DFT results

GFN1-xTB (tight binding) run on rock-salt GeC in Fm-3m finished: cell volume per atom = 10.6 Å3/atom
LDA run on YHBrI in P63mc, at 3 GPa finished: cell volume per atom = 21.0 Å3/atom